Benchmark for BeAl2O4 (Pnma)

Lattice thermal conductivity at 300 K: calculated: Boltzmann equation in PET-MAD, on a structure that the potential relaxed and DFT didn't, by the Boltzmann equation in a learned potential 26.12 W/(m K) | measured: 0.23 W/(cm K), or 23 W/(m K) (thermal conductivity, alexandrite, 300 K)